When ordered CdS0.375Te0.625 [No. 156] (uniaxial [0001] strain of +2%) is calculated with DFT-PBE (remark: doubtful: the gap is so narrow that the bands may be crossed or inverted), the computed lowest direct bandgap is 0.055 eV. We ran rSCAN on a sheet of AgGaSeTe (remark: doubtful) and found that its workfunction is 4.90 eV. We ran DFT-r2SCAN on Cl1 I1 Ni1 [No. 160] and found that its total magnetic moment per atom is 0.67 μB/atom. When Co1 Ni1 Pt2 Si4 [No. 6] (uniaxial [001] strain of +2%) is calculated with DFT-PBEsol, the density of electronic states g(E) within roughly 0.2 eV on either side of the Fermi level is 0.260 states/eV per atom, the strain energy per atom is 3.396 meV atom⁻¹ and the uniaxial tensile stress (negative in compression) is 4.093 GPa.